{"formula": "GaAl4P4As", "sg": "Imm2", "xc": "GFN1-xTB (tight binding)", "remark": "without LO-TO splitting", "highest optical phonon frequency at Γ [cm⁻¹]": 413}
{"formula": "La2Si2O7", "sg": "C2/m", "xc": "GGA-PBEsol", "remark": "without LO-TO splitting", "highest optical phonon frequency at Γ [cm⁻¹]": 1001}